Calculated properties

Formula & System & Theory & Remark & Result \\
\hline
Si0.5Ge0.5(100)-(2×1), with one H on each dimer atom & N atom (in C6H18HfN3; bonded to 2 C and Hf; one of 3 alike) of the adsorbed product of the step Si-H* + Hf(NMe2)4 → Si-Hf(NMe2)3* + HNMe2, coverage 0.82 per nm² & r2SCAN ΔSCF on r2SCAN+rVV10 geometries & its lab check passed, but had no case like this; one random arrangement of the alloy; the product may have lower forms & BE(N 1s) relative to E$_{vac}$ of the surface prior to adsorption (single-line experimental calibration) 402.84 eV \\
clean surface of InGaZnO$_{4}$ in the amorphous phase & N atom (bonded to N, and to Zn of the surface) of intact adsorbed N2O, coverage 0.86 × 10¹⁴ cm⁻² & HSE06 ΔSCF on r2SCAN+rVV10 geometries & its lab check passed, but had no case like this; one small patch, and a learned potential made the glass; less sure, as electrons probably drifted into a level that the hole pulls down & BE(N 1s) relative to E$_{vac}$ of the surface prior to adsorption (single-line experimental calibration) 408.53 eV \\
NH$_{2}$- and NH-covered beta-phase Si$_{3}$N$_{4}$(0001) (6.0 and 6.0 per nm², respectively) & surface N atom (bonded to 2 Si, and to Hf of the adsorbate; 1.5 Å below the adsorbate-free surface's top heavy atom) beside the adsorbed product of the step N-H* + HfBr4 → N-HfBr3* + HBr, coverage 0.67 × 10¹⁴ cm⁻² & PBEsol ΔSCF on r2SCAN+rVV10 geometries & its lab check passed, but had no case like this; the product may have lower forms & BE(N 1s) relative to E$_{vac}$ of the surface prior to adsorption (single-line experimental calibration) 400.08 eV; N 1s core-level shift with respect to the substrate line -0.47 eV \\
(101) surface of α-cristobalite SiO$_{2}$ with a single-silanol density of 4.9 nm⁻² & N atom (in C6H18HfN3OZn; bonded to 2 C, Zn and Hf) of the adsorbed product of the step Zn-O-H* + Hf(NMe2)4 → Zn-O-Hf(NMe2)3* + HNMe2 (earlier: ZnMe2 binds at O-H and loses Me as CH4, then H2O replaces the grafted group's Me with OH, releasing CH4), coverage 0.61 × 10¹⁴ cm⁻² & r2SCAN ΔSCF on r2SCAN+rVV10 geometries & its lab check passed, but had no case like this; the product may have lower forms & BE(N 1s) relative to E$_{vac}$ of the surface prior to adsorption (single-line experimental calibration) 404.30 eV \\
TiN(001)/a-ZrO$_{2}$/TiN(001) MIM structure with 5.2 added oxygen atoms per nm² & N atom (bonded to 6 Ti at 2.11 to 2.23 Å; 2.2 Å into the electrode from the electrode's outer plane) in a stack & r2SCAN ΔSCF & atoms' shifts narrowly missed their lab check; one small model of the interface & N 1s binding energy relative to the Fermi level, calibrated to one measured line 396.93 eV; N 1s core-level shift relative to the mean binding energy inside the electrode -0.35 eV \\
pristine (010) facet of Pnma NiSi (smallest lattice constant b) & N atom (in H7NSi3; bonded to 3 Si, and to Si of the surface) of reacted trisilylamine (split into H7NSi3 (on Ni and Si), H (on Si) and H (on Ni)), coverage 0.89 × 10¹⁴ cm⁻² & RPBE ΔSCF on r2SCAN+rVV10 geometries & its lab check passed, but had no case like this; the thin slab distorts; the surface is metastable, as it has a lower form; other products may be lower & N 1s binding energy (referenced to the Fermi level, calibrated to one measured line) 398.37 eV \\
NH$_{2}$- and H-passivated Si(100)-2×1 (one of each per dimer, NH$_{2}$ lining one side of the row and H the other) & surface N atom (bonded to H and Si, and to Mo of the adsorbate; donating an H bond to N; 0.1 Å below the adsorbate-free surface's top heavy atom) beside the adsorbed product of the step N-H* + MoO2Cl2 → N-MoO2Cl* + HCl, coverage 0.85 × 10¹⁴ cm⁻² & HSE06 ΔSCF on r2SCAN+rVV10 geometries & its lab check passed, but had no case like this; the product may have lower forms & BE(N 1s) relative to E$_{vac}$ of the surface prior to adsorption (single-line experimental calibration) 402.39 eV \\
hydroxylated monoclinic HfO2(001), with 7.6 bridging OH per nm² & N atom (in C6H18HfN3; bonded to 2 C and Hf; one of 2 alike) of the adsorbed product of the step O-H* + Hf(NMe2)4 → O-Hf(NMe2)3* + HNMe2, coverage 0.95 per nm² & r2SCAN ΔSCF on r2SCAN+rVV10 geometries & its lab check passed, but had no case like this; the product may have lower forms & BE(N 1s) relative to E$_{vac}$ of the surface prior to adsorption (single-line experimental calibration) 402.43 eV \\